First-principles data

Compound & Case & Theory & Remark & Result \\
\hline
free-standing (110)-oriented film of polar orthorhombic HfO2 (Pmn21, 5 cation layers thick) & indexed on a 3.4 × 5.1 × 3.8 Å cell, with 2 × (O replaced by NH) on each face per 47 Å² cell & r2SCAN+rVV10 & not checked against measurements; sensitive to the arrangement of H; the k-mesh can miss a band edge & ionisation energy (mean of both faces) 5.75 eV; mean electron affinity of the two faces 1.88 eV; computed electronic band gap (counting any surface states) 3.9 eV \\
a free-standing (100) film of 8 cation layers cut from tetragonal (P42/nmc) ZrO2 & indexed on a 3.6 × 3.6 × 5.2 Å cell, with 5 H2O taken up on each face per 37 Å² cell & r2SCAN+rVV10 & not checked against measurements; some molecules are loosely bound and turn easily; sensitive to the arrangement of H; the k-mesh can miss a band edge & ionisation energy (mean of both faces) 6.05 eV; mean electron affinity of the two faces 1.42 eV; computed electronic band gap (counting any surface states) 4.6 eV \\
unsupported (201) nanosheet comprising 5 cationic layers of antipolar Pbca-Hf0.5Zr0.5O2 & indexed on a 10.0 × 5.2 × 5.1 Å cell, Hf and Zr in alternate planes, bare & r2SCAN+rVV10 & not checked against measurements; it may have no barrier to the lower form; only metastable; the k-mesh can miss a band edge & depth of the valence band maximum below the higher of the two surface vacuum levels 6.31 eV; ionisation potential referenced to the lower of the two faces' vacuum levels 5.98 eV; χ (face with higher E_vac) 2.58 eV; electron affinity E_ea of the termination with the lower vacuum energy 2.24 eV; computed electronic band gap (counting any surface states) 3.7 eV \\